Computed values

Crystal & Case & Theory & Remark & ¹⁷O quadrupolar coupling constant C_Q [MHz] & Asymmetry ηQ of the quadrupole coupling tensor \\
\hline
amorphous InGaZnO4 & O atom (bonded to 2 Ga and 1 Zn; 3.00 Å from the defect) at interstitial H (charge -1; as H on metal; nearest metals Ga at 1.7 Å, Zn at 1.7 Å, Zn at 2.8 Å, Ga at 3.1 Å and Zn at 3.2 Å) & r2SCAN & such values missed their lab check; a learned potential made the glass; usually not the lowest form at this charge; the sign means little, as η is near 1 & -2.74 & 0.93 \\